[r²SCAN] Mg3Ni4Ga (I4/mmm, no. 139): Vzz at the Ni nucleus = 0.21 ×10²¹ V/m², asymmetry parameter of the electric field gradient at Ni = 0.12, absolute value of eQV_zz/h at the nickel nucleus = 0.836 MHz, frequency of the uppermost Ni NQR line = 0.419 MHz, Vzz at the Ga nucleus = 0.68 ×10²¹ V/m², asymmetry parameter of the electric field gradient at Ga = 0.00
[r²SCAN] LaIr2SnAs (P4/nmm): Vzz at the As nucleus = -4.88 ×10²¹ V/m², asymmetry parameter of the electric field gradient at As = 0.00, absolute value of eQV_zz/h at the arsenic nucleus = 36.7 MHz, frequency of the uppermost As NQR line = 18.4 MHz
[r²SCAN] Ta6Mo2Os (C2/m, no. 12): Vzz at the Mo nucleus = -1.78 ×10²¹ V/m², asymmetry parameter of the electric field gradient at Mo = 0.11, absolute value of eQV_zz/h at the molybdenum nucleus = 0.949 MHz, frequency of the uppermost Mo NQR line = 0.284 MHz
[r²SCAN+rVV10] C13H10FNO (P21): Vzz at the O nucleus = -15.3 ×10²¹ V/m², asymmetry parameter of the electric field gradient at O = 0.26, absolute value of eQV_zz/h at the oxygen nucleus = 9.49 MHz, frequency of the uppermost O NQR line = 2.81 MHz, Vzz at the N nucleus = -7.11 ×10²¹ V/m², asymmetry parameter of the electric field gradient at N = 0.26
[r²SCAN+rVV10] Cs2HgAlBr5 (I4mm): Vzz at the Cs nucleus = 2.76 ×10²¹ V/m², asymmetry parameter of the electric field gradient at Cs = 0.29, absolute value of eQV_zz/h at the cesium nucleus = 0.229 MHz, frequency of the uppermost Cs NQR line = 0.049 MHz, Vzz at the Al nucleus = 0.96 ×10²¹ V/m², asymmetry parameter of the electric field gradient at Al = 0.00
[r²SCAN] phosgenite-type Pb2(CO3)Br2: Vzz at the Pb nucleus = -19.7 ×10²¹ V/m², asymmetry parameter of the electric field gradient at Pb = 0.22, Vzz at the C nucleus = 2.85 ×10²¹ V/m², asymmetry parameter of the electric field gradient at C = 0.21
[r²SCAN] Mg6ZrS8 (Fm-3m, no. 225): Vzz at the Mg nucleus = 0.059 ×10²¹ V/m², asymmetry parameter of the electric field gradient at Mg = 0.03, absolute value of eQV_zz/h at the magnesium nucleus = 0.283 MHz, frequency of the uppermost Mg NQR line = 0.085 MHz, Vzz at the Zr nucleus = 0.00 ×10²¹ V/m²
[r²SCAN] Ni12SnB5 (Immm, no. 71): Vzz at the Sn nucleus = -7.00 ×10²¹ V/m², asymmetry parameter of the electric field gradient at Sn = 0.96
[r²SCAN+rVV10] NaBa3SbS6 (R-3c, no. 167): Vzz at the Na nucleus = -0.53 ×10²¹ V/m², asymmetry parameter of the electric field gradient at Na = 0.00, absolute value of eQV_zz/h at the sodium nucleus = 1.32 MHz, frequency of the uppermost Na NQR line = 0.662 MHz, Vzz at the Ba nucleus = -7.79 ×10²¹ V/m², asymmetry parameter of the electric field gradient at Ba = 0.15
[r²SCAN] Hf10VSnSb4 (I422, no. 97): Vzz at the V nucleus = 3.16 ×10²¹ V/m², asymmetry parameter of the electric field gradient at V = 0.02, absolute value of eQV_zz/h at the vanadium nucleus = 3.98 MHz, frequency of the uppermost V NQR line = 0.852 MHz, Vzz at the Sn nucleus = -5.38 ×10²¹ V/m², asymmetry parameter of the electric field gradient at Sn = 0.01
[r²SCAN+rVV10] InSnBr3 (R-3): Vzz at the Br nucleus = 17.8 ×10²¹ V/m², asymmetry parameter of the electric field gradient at Br = 0.39, absolute value of eQV_zz/h at the bromine nucleus = 133 MHz, frequency of the uppermost Br NQR line = 68.2 MHz
[r²SCAN] Ba2Pd4Sn3Sb (P-4m2, no. 115): Vzz at the Ba nucleus = -0.92 ×10²¹ V/m², asymmetry parameter of the electric field gradient at Ba = 0.65, absolute value of eQV_zz/h at the barium nucleus = 5.23 MHz, frequency of the uppermost Ba NQR line = 2.80 MHz, Vzz at the Sb nucleus = -20.1 ×10²¹ V/m², asymmetry parameter of the electric field gradient at Sb = 0.00
[r²SCAN] Eu3WO6Cl3 (P63/m, no. 176): Vzz at the Cl nucleus = -3.66 ×10²¹ V/m², asymmetry parameter of the electric field gradient at Cl = 0.13, absolute value of eQV_zz/h at the chlorine nucleus = 7.24 MHz, frequency of the uppermost Cl NQR line = 3.63 MHz
[r²SCAN] NbV8Mo3 (P3m1, no. 156): Vzz at the Nb nucleus = 1.71 ×10²¹ V/m², asymmetry parameter of the electric field gradient at Nb = 0.00, absolute value of eQV_zz/h at the niobium nucleus = 13.2 MHz, frequency of the uppermost Nb NQR line = 2.20 MHz
[r²SCAN] La5AgSn2 (I4/mmm, no. 139): Vzz at the Sn nucleus = 8.59 ×10²¹ V/m², asymmetry parameter of the electric field gradient at Sn = 0.45
[r²SCAN+rVV10] C11H23Cl2NSi2Ti (P-1, no. 2): Vzz at the N nucleus = 2.32 ×10²¹ V/m², asymmetry parameter of the electric field gradient at N = 1, absolute value of eQV_zz/h at the nitrogen nucleus = 1.15 MHz, frequency of the uppermost N NQR line = 1.14 MHz, Vzz at the Ti nucleus = -5.08 ×10²¹ V/m², asymmetry parameter of the electric field gradient at Ti = 0.63
[r²SCAN] Pd8In2Sb (C2/m, no. 12): Vzz at the In nucleus = -5.63 ×10²¹ V/m², asymmetry parameter of the electric field gradient at In = 0.78, absolute value of eQV_zz/h at the indium nucleus = 105 MHz, frequency of the uppermost In NQR line = 16.6 MHz, Vzz at the Sb nucleus = -8.54 ×10²¹ V/m², asymmetry parameter of the electric field gradient at Sb = 0.11
[r²SCAN+rVV10] ZnInAlTeSe3 (P1, no. 1): Vzz at the Te nucleus = -24.7 ×10²¹ V/m², asymmetry parameter of the electric field gradient at Te = 0.68
[r²SCAN] Hf2Ti4In3N3 (C2/c, no. 15): Vzz at the Hf nucleus = 8.03 ×10²¹ V/m², asymmetry parameter of the electric field gradient at Hf = 0.07, absolute value of eQV_zz/h at the hafnium nucleus = 654 MHz, frequency of the uppermost Hf NQR line = 140 MHz
[r²SCAN+rVV10] Li3PaTe4 (P2/c): Vzz at the Pa nucleus = 3.31 ×10²¹ V/m², asymmetry parameter of the electric field gradient at Pa = 0.62
[r²SCAN] Hf2TiTaN (P4/mmm, no. 123): Vzz at the N nucleus = -1.09 ×10²¹ V/m², asymmetry parameter of the electric field gradient at N = 0.00, absolute value of eQV_zz/h at the nitrogen nucleus = 0.540 MHz, frequency of the uppermost N NQR line = 0.405 MHz
[r²SCAN] URhSi (Pnma, no. 62): Vzz at the Rh nucleus = -3.26 ×10²¹ V/m², asymmetry parameter of the electric field gradient at Rh = 0.30, Vzz at the Si nucleus = 1.59 ×10²¹ V/m², asymmetry parameter of the electric field gradient at Si = 0.80
[r²SCAN] Nb5P4 (I4/m, no. 87): Vzz at the P nucleus = -2.16 ×10²¹ V/m², asymmetry parameter of the electric field gradient at P = 0.23
[r²SCAN+rVV10] Tl2Hg2PtBr8 (C2/m): Vzz at the Tl nucleus = -4.35 ×10²¹ V/m², asymmetry parameter of the electric field gradient at Tl = 0.33